{"compound": "an α-In2Se3-type monolayer of In2SeTe2 (Se-In-Te-In-Te from the bottom)", "system": "the polar form is the one with its fourfold metal below, uniform polarization reversal at fixed lattice, starting with the fourfold metal below and sixfold above, s is the path length over all atoms", "method": "r2SCAN+rVV10", "remark": "not checked against measurements; rough, as the gap is nearly or fully closed", "relative energy ΔE at path coordinate s = 2.87 Å [meV per 5-atom cell]": 14.4, "relative energy ΔE at path coordinate s = 3.31 Å [meV per 5-atom cell]": 31.0, "relative energy ΔE at path coordinate s = 3.75 Å [meV per 5-atom cell]": 40.4, "relative energy ΔE at path coordinate s = 4.04 Å [meV per 5-atom cell]": 39.5, "relative energy ΔE at path coordinate s = 4.45 Å [meV per 5-atom cell]": 30.0, "relative energy ΔE at path coordinate s = 4.86 Å [meV per 5-atom cell]": 18.6}